Simulation summary

gaseous CH2=CF, name: 1-fluorovinyl radical
functional: PBE0-D3(BJ)//ωB97X-D3(BJ)
remark: not checked against measurements
vertical ionization energy: 10.51 eV
vertical electron affinity: 0.62 eV
anion vertical detachment energy: 2.02 eV

gaseous CdCl, name: cadmium monochloride
functional: CCSD(T)//ωB97X-D3(BJ)
remark: not checked against measurements
vertical ionization energy: 8.74 eV
adiabatic ionization energy: 8.66 eV
vertical electron affinity: 2.14 eV
adiabatic electron affinity: 2.39 eV
anion vertical detachment energy: 2.78 eV

gaseous SiMe3(NEtMe), name: (ethylmethylamino)trimethylsilane
functional: PBE0-D3(BJ)//ωB97X-D3(BJ)
remark: not checked against measurements
vertical ionization energy: 7.68 eV
adiabatic ionization energy: 7.26 eV

gaseous ScH, name: scandium monohydride
functional: PBE0-D3(BJ)//ωB97X-D3(BJ)
remark: not checked against measurements; a ground state's spin is unsure; not a one-electron transition, so may not be a spectrum's first strong band
vertical ionization energy: 6.22 eV

gaseous Ni(PF3), name: (trifluorophosphine)nickel
functional: ωB97M-V//ωB97X-D3(BJ)
remark: not checked against measurements; unsure, as CCSD(T) disagrees; the double hybrid and the other functionals disagree
vertical ionization energy: 7.67 eV
adiabatic ionization energy: 7.02 eV

gaseous MoClBr3, name: tribromochloromolybdenum
functional: PBE0-D3(BJ)//ωB97X-D3(BJ)
remark: not checked against measurements
vertical ionization energy: 8.59 eV
adiabatic ionization energy: 8.49 eV
vertical electron affinity: 2.10 eV
adiabatic electron affinity: 2.78 eV
anion vertical detachment energy: 3.40 eV

gaseous AlMe2(SiH3), name: dimethyl(silyl)aluminium
functional: B2GP-PLYP-D3(BJ)//ωB97X-D3(BJ)
remark: not checked against measurements
vertical ionization energy: 9.11 eV
adiabatic ionization energy: 8.24 eV
adiabatic electron affinity: 0.39 eV
anion vertical detachment energy: 1.10 eV

gaseous ZrCl3(OCH2CF3), name: trichloro(2,2,2-trifluoroethoxo)zirconium
functional: B2GP-PLYP-D3(BJ)//ωB97X-D3(BJ)
remark: not checked against measurements
vertical ionization energy: 11.80 eV
adiabatic ionization energy (the cation is rearranged): 10.59 eV
vertical electron affinity: 0.39 eV
adiabatic electron affinity: 1.23 eV
anion vertical detachment energy: 2.21 eV

gaseous SnF4(NCMe), name: (acetonitrile)tetrafluorotin
functional: PBE0-D3(BJ)//ωB97X-D3(BJ)
remark: not checked against measurements
vertical ionization energy: 12.72 eV
adiabatic ionization energy (the cation is rearranged): 10.59 eV
vertical electron affinity: 0.40 eV
adiabatic electron affinity (the anion is in loosely held pieces): 2.30 eV
anion vertical detachment energy (the anion is in loosely held pieces): 4.57 eV

gaseous SiMe3(iBu), name: isobutyltrimethylsilane
functional: B2GP-PLYP-D3(BJ)//ωB97X-D3(BJ)
remark: not checked against measurements
vertical ionization energy: 9.73 eV
adiabatic ionization energy: 8.70 eV

gaseous Se(SiMe3)Cl, name: chloro(trimethylsilyl)selenium
functional: B2GP-PLYP-D3(BJ)//ωB97X-D3(BJ)
remark: not checked against measurements
vertical ionization energy: 8.61 eV
adiabatic ionization energy: 8.33 eV
vertical electron affinity: 0.31 eV
adiabatic electron affinity: 1.76 eV
anion vertical detachment energy: 3.16 eV

gaseous IrCl3Br, name: bromotrichloroiridium
functional: ωB97M-V//ωB97X-D3(BJ)
remark: not checked against measurements; a ground state's spin is unsure
vertical ionization energy: 10.36 eV
adiabatic ionization energy: 9.24 eV
vertical electron affinity: 4.54 eV
adiabatic electron affinity: 4.79 eV

gaseous SF3Cl, name: chlorotrifluorosulfur
functional: B2GP-PLYP-D3(BJ)//ωB97X-D3(BJ)
remark: not checked against measurements
vertical ionization energy: 12.20 eV
adiabatic ionization energy (the cation is in loosely held pieces): 10.30 eV
vertical electron affinity: 0.50 eV
anion vertical detachment energy: 4.51 eV

gaseous BH(OMe), name: hydrido(methoxo)boron
functional: CCSD(T)//ωB97X-D3(BJ)
remark: not checked against measurements
vertical ionization energy: 7.89 eV
adiabatic ionization energy: 6.33 eV
adiabatic electron affinity: 0.15 eV
anion vertical detachment energy: 0.40 eV

gaseous Sr(O2CH)2, name: bis(formato)strontium
functional: PBE0-D3(BJ)//ωB97X-D3(BJ)
remark: not checked against measurements
vertical ionization energy: 9.92 eV
adiabatic ionization energy (the cation is rearranged): 9.45 eV
adiabatic electron affinity: 0.49 eV
anion vertical detachment energy: 0.78 eV

gaseous PbMe, name: methyllead
functional: ωB97M-V//ωB97X-D3(BJ)
remark: not checked against measurements
vertical ionization energy: 6.75 eV
adiabatic ionization energy: 6.73 eV
vertical electron affinity: 0.54 eV
adiabatic electron affinity: 0.57 eV
anion vertical detachment energy: 0.60 eV

gaseous In(NCO)3, name: tris(isocyanato)indium
functional: B2GP-PLYP-D3(BJ)//ωB97X-D3(BJ)
remark: not checked against measurements
vertical ionization energy: 11.42 eV
adiabatic ionization energy: 10.56 eV
vertical electron affinity: 1.04 eV
adiabatic electron affinity: 2.81 eV
anion vertical detachment energy: 3.93 eV

gaseous Al(O)H, name: hydridooxoaluminium
functional: CCSD(T)//ωB97X-D3(BJ)
remark: not checked against measurements
vertical ionization energy: 10.09 eV
adiabatic ionization energy: 9.84 eV
adiabatic electron affinity: 0.99 eV
anion vertical detachment energy: 1.56 eV

gaseous TaCl2(NMe2), name: dichloro(dimethylamido)tantalum
functional: ωB97M-V//ωB97X-D3(BJ)
remark: not checked against measurements; a ground state's spin is unsure; spin-contaminated
vertical ionization energy: 6.66 eV
adiabatic ionization energy: 6.56 eV
vertical electron affinity: 0.39 eV
adiabatic electron affinity: 0.83 eV

gaseous Sc(OH)2, name: dihydroxoscandium
functional: PBE0-D3(BJ)//ωB97X-D3(BJ)
remark: not checked against measurements
vertical ionization energy: 6.13 eV
adiabatic ionization energy: 5.99 eV
vertical electron affinity: 0.50 eV
adiabatic electron affinity: 0.55 eV
anion vertical detachment energy: 0.54 eV

gaseous MoSF, name: fluorosulfidomolybdenum
functional: PBE0-D3(BJ)//ωB97X-D3(BJ)
remark: not checked against measurements
vertical ionization energy: 8.75 eV
adiabatic ionization energy: 8.49 eV
vertical electron affinity: 1.30 eV

gaseous Ru(chd), name: (1,3-cyclohexadiene)ruthenium
functional: r2SCAN-D4//ωB97X-D3(BJ)
remark: not checked against measurements
vertical ionization energy: 6.15 eV
adiabatic ionization energy: 6.05 eV
vertical electron affinity: 0.45 eV
adiabatic electron affinity: 0.50 eV
anion vertical detachment energy: 0.48 eV

gaseous WF2Cl4, name: tetrachlorodifluorotungsten
functional: PBE0-D3(BJ)//ωB97X-D3(BJ)
remark: not checked against measurements
vertical ionization energy: 11.07 eV
adiabatic ionization energy: 10.34 eV
vertical electron affinity: 3.86 eV
adiabatic electron affinity: 4.07 eV
anion vertical detachment energy: 4.28 eV

gaseous BF3(NCMe), name: (acetonitrile)trifluoroboron
functional: PBE0-D3(BJ)//ωB97X-D3(BJ)
remark: not checked against measurements; the double hybrid and the other functionals disagree
vertical ionization energy: 12.74 eV

gaseous AlCl2(OtBu), name: (tert-butoxo)dichloroaluminium
functional: r2SCAN-D4//ωB97X-D3(BJ)
remark: not checked against measurements; an electronic state is unsure
vertical ionization energy: 9.89 eV

gaseous CS, name: carbon monosulfide
functional: CCSD(T)//ωB97X-D3(BJ)
vertical ionization energy: 11.34 eV
adiabatic ionization energy: 11.33 eV

gaseous TeH(NEtMe), name: (ethylmethylamido)hydridotellurium
functional: B2GP-PLYP-D3(BJ)//ωB97X-D3(BJ)
remark: not checked against measurements
vertical ionization energy: 8.20 eV
adiabatic electron affinity (the anion is in loosely held pieces): 0.59 eV
anion vertical detachment energy (the anion is in loosely held pieces): 2.26 eV

gaseous Pt(O2CH)2, name: bis(formato)platinum
functional: r2SCAN-D4//ωB97X-D3(BJ)
remark: not checked against measurements
vertical ionization energy: 9.18 eV
adiabatic ionization energy: 9.05 eV
vertical electron affinity: 0.26 eV
adiabatic electron affinity (the anion is rearranged): 1.76 eV
anion vertical detachment energy (the anion is rearranged): 3.51 eV

gaseous SnI2, name: tin diiodide
functional: ωB97M-V//ωB97X-D3(BJ)
remark: not checked against measurements
vertical ionization energy: 8.86 eV
adiabatic ionization energy (the cation is rearranged): 8.74 eV
adiabatic electron affinity: 1.94 eV

gaseous Mo(PF3)5, name: pentakis(trifluorophosphine)molybdenum
functional: r2SCAN-D4//ωB97X-D3(BJ)
remark: not checked against measurements
vertical ionization energy: 9.01 eV
adiabatic ionization energy: 8.38 eV
vertical electron affinity: 2.16 eV
adiabatic electron affinity: 2.69 eV
anion vertical detachment energy: 3.13 eV

gaseous WOBr2, name: dibromooxotungsten
functional: CCSD(T)//ωB97X-D3(BJ)
remark: not checked against measurements; a ground state's spin is unsure
vertical ionization energy: 8.62 eV
adiabatic ionization energy: 8.48 eV
vertical electron affinity: 2.00 eV
adiabatic electron affinity: 2.09 eV

gaseous SiMe2(iBu), name: isobutyldimethylsilicon
functional: r2SCAN-D4//ωB97X-D3(BJ)
remark: not checked against measurements
vertical ionization energy: 7.11 eV
adiabatic ionization energy: 6.02 eV
vertical electron affinity: 0.18 eV
anion vertical detachment energy: 1.31 eV